Computed values

r²SCAN predicts that orthorhombic KScZr2O6 [Amm2, orthorhombic] (with the lattice vectors of KScTi2O6) (remark: doubtful) has an average electron effective mass of 1.68 m0.
PBEsol predicts that tetragonal ordered Ca0.5Ba0.5TiO3 [P4mm, tetragonal] (remark: doubtful) has an average electron effective mass of 0.59 m0.
PBE gives LuYSc2O6 [P4/mmm] an average electron effective mass of 0.55 m0.
LDA predicts that rhombohedral ordered In0.5GaAl0.5O3 [R3, rhombohedral] (-4.5% equibiaxial strain in (0001), other strain components zero) has an average electron effective mass of 0.29 m0.